When Ba3V4O13 (space group C2/c) is calculated with r2SCAN, the magnetic moment per atom is 0.00 Bohr magnetons per atom.
We ran r2SCAN+rVV10 on wurtzite-stannite CdCu2GeS4 and found that its magnetic moment per atom is 0.00 Bohr magnetons per atom.
When Ti3InC2 (space group P63/mmc) is calculated with r2SCAN, the magnetic moment per atom is 0.00 Bohr magnetons per atom.
We ran r2SCAN on Zr3Zn3C (space group Fd-3m) and found that its magnetic moment per atom is 0.00 Bohr magnetons per atom.
When Dy2NiO6Tc (space group P21/c) is calculated with r2SCAN+U (remark: 4f moments left out), the magnetic moment per atom is 0.10 Bohr magnetons per atom.
When Mn5O8V (space group C2/m) is calculated with r2SCAN+U, the magnetic moment per atom is 0.29 Bohr magnetons per atom.
When ThCr2Si2-type Co2LaSi2 (space group I4/mmm) is calculated with r2SCAN, the magnetic moment per atom is 0.00 Bohr magnetons per atom.
When InScSe2 (space group R-3m) is calculated with r2SCAN+rVV10, the magnetic moment per atom is 0.00 Bohr magnetons per atom.
We ran r2SCAN on Fe5Ir3 (space group Cmmm) and found that its magnetic moment per atom is 2.31 Bohr magnetons per atom.
We ran r2SCAN on SbSnTi (space group Fddd) and found that its magnetic moment per atom is 0.00 Bohr magnetons per atom.
When F6Li3Zn (space group R3) is calculated with vdW-DF-cx (remark: the magnetic order is undecided), the magnetic moment per atom is 0.10 Bohr magnetons per atom.
We ran r2SCAN+rVV10 on GePbS3 (space group P21/c) and found that its magnetic moment per atom is 0.00 Bohr magnetons per atom.
When Ca3MgO4 (space group Cmmm) is calculated with r2SCAN0, the magnetic moment per atom is 0.00 Bohr magnetons per atom.
When Cd2O4Si (space group R-3) is calculated with HSE06, the magnetic moment per atom is 0.00 Bohr magnetons per atom.
When CaBi3O7 (space group Pnma) is calculated with r2SCAN+rVV10, the magnetic moment per atom is 0.00 Bohr magnetons per atom.
When Sc2BiS (space group R-3m) is calculated with r2SCAN, the magnetic moment per atom is 0.00 Bohr magnetons per atom.
When BiInO4 (space group Cmmm) is calculated with r2SCAN+rVV10, the magnetic moment per atom is 0.00 Bohr magnetons per atom.
When Ge2Mn13 (space group C2/m) is calculated with r2SCAN, the magnetic moment per atom is 0.00 Bohr magnetons per atom.
We ran r2SCANh on Ca3O7Pb2 (space group Cmc21) and found that its magnetic moment per atom is 0.00 Bohr magnetons per atom.
When 6H-perovskite Ba3LiO9Os2 is calculated with r2SCAN, the magnetic moment per atom is 0.20 Bohr magnetons per atom.
When NdO6TaTi (space group Pna21) is calculated with r2SCANh (remark: 4f moments left out), the magnetic moment per atom is 0.00 Bohr magnetons per atom.
We ran PBEsol on S6Sc5 (space group C2/m) and found that its magnetic moment per atom is 0.00 Bohr magnetons per atom.
When Hf2N3Y (space group P-3m1) is calculated with r2SCAN, the magnetic moment per atom is 0.00 Bohr magnetons per atom.
When ordered Sn0.75Si0.25O2 (space group P3221) is calculated with r2SCAN, the magnetic moment per atom is 0.00 Bohr magnetons per atom.
When CNbTa3 (space group C2/m) is calculated with r2SCAN, the magnetic moment per atom is 0.00 Bohr magnetons per atom.
We ran r2SCAN+rVV10 on Nb2Te9 (space group P-1) and found that its magnetic moment per atom is 0.00 Bohr magnetons per atom.
We ran r2SCAN on Li2CuIn (space group F-43m) and found that its magnetic moment per atom is 0.00 Bohr magnetons per atom.
We ran HSE06 on vysotskite (PdS) (space group P42/m) and found that its magnetic moment per atom is 0.00 Bohr magnetons per atom.
When GaMoO2 (space group P2/c) is calculated with r2SCAN, the magnetic moment per atom is 0.00 Bohr magnetons per atom.
When V5O12 (space group P21/c) is calculated with r2SCAN+U (remark: the magnetic order is undecided), the magnetic moment per atom is 0.06 Bohr magnetons per atom.
In the lab, Fe3Ge (P63/mmc) shows a saturation moment per atom of 1.43 μB (Ni3Sn type). When D019 Fe3Ge is calculated with r2SCAN, the magnetic moment per atom is 1.91 Bohr magnetons per atom.
We ran r2SCAN on Al3FeGe2Mg3 (space group P-62m) and found that its magnetic moment per atom is 0.00 Bohr magnetons per atom.